First-principles data

(110) chalcopyrite magnesium silicon nitride surface, 6.5 Å thick layer | DFT-PBEsol | electron affinity (EA) 2.92 eV
Sn2S3Se (Cm), sheet, 1 layer | DFT (LDA) (remark: doubtful) | electron affinity (EA) 5.67 eV
(010) GeSi3O8 surface (Immm), 9.1 Å thick layer | HSE06@PBE | electron affinity (EA) 4.36 eV
In4GaAlN6 (Cm), (010) surface, 5.1 Å film | PBE0@PBE | electron affinity (EA) 4.03 eV